With r²SCAN+rVV10, we obtain for the (110) surface of ScCdIn2 [P4/mmm] an electron work function of 4.03 eV.
Calculations on the (20-1) surface of monoclinic Fe3Mn2 [C2/c] with r²SCAN yield a surface formation energy of 1.98 J/m^2.
With r²SCAN, we obtain for the (10-11) surface of Rb2S2 [P-62m] a surface formation energy of 0.25 J/m^2.
Calculations on Co2GeP [P21/c] with r²SCAN yield a cell volume per atom of 11.9 Å³ per atom.